[TPSS] Sn4Ge2Se3Te3 in P3m1, neutral tellurium vacancy (site 3 of 3), 36-atom cell, from the pure elements (remark: doubtful: it includes the strain energy of another functional's geometry): ΔE_f = 2.13 eV
[DFT-LDA] In3AlPAs3 in R3m, magnesium on the indium site (next to 3 As and 1 P), 8.33% Mg: a-axis length = 4.142 Å, lattice constant c = 41.00 Å, mean dopant-site bond length (CN = 4) = 2.522 Å, relative change in mean atomic volume = -0.484 %
[GGA-PBEsol] PdNi3Ge2Si2 in Pm, neutral silicon vacancy (6-fold site), 32-atom cell, from the pure elements: ΔE_f = 2.06 eV
[LDA+SOC] Bi2Sb2Te3Se3, sheet: EA = 5.33 eV
[DFT-LDA] PtPdSe2S2 in P21/c: a-axis length = 7.729 Å, lattice constant b = 5.486 Å, lattice constant c = 5.617 Å, D_calc = 7.304 g/cm³, average distance from each atom to its closest neighbor = 2.288 Å, lattice angle β of the conventional cell = 91.42 degrees
[HSE06@PBE] α-quartz SiO2 in P3221, (0001) surface, 7.3 Å film: calculated band gap E_g = 5.52 eV [lab value: bulk SiO2 (quartz, P3121): band gap 9.0 eV (approximate)]
[DFT-LDA] β-zirconium nitride chloride, neutral nitrogen vacancy, 24-atom cell, from the pure elements (remark: doubtful: it includes the strain energy of another functional's geometry): ΔE_f = 3.80 eV
[DFT-LDA] TaNbN2 in P-6m2, (11-20) face, 4.4 Å film (remark: doubtful: it includes the strain energy of another functional's geometry): surface formation energy = 3.66 J/m^2
[DFT-LDA] Sc3AlInN5 in P2/m: direction-averaged hole mass m_h (harmonic mean) = 0.460 m_e
[GGA-PBEsol] SiSn in R-3m: a-axis length = 4.174 Å, lattice constant c = 21.22 Å
[PBEsol+D3(BJ)] rutile germanium dioxide in P42/mnm, (101) face, 7.3 Å film: EA = 5.28 eV
[r2SCAN+D3(BJ)] 3R-tungsten disulfide, free-standing 2D crystal, 1 layer (remark: doubtful): direction-averaged hole mass m_h (harmonic mean) = 0.396 m_e